orthorhombic AuPd3Nb6 [Amm2]; r²SCAN (remark: doubtful); density of states within about 0.2 eV of the Fermi level: 0.758 states/eV per atom
tetragonal Ga3AgBa [I4mm]; LDA; density of states within about 0.2 eV of the Fermi level: 0.432 states/eV per atom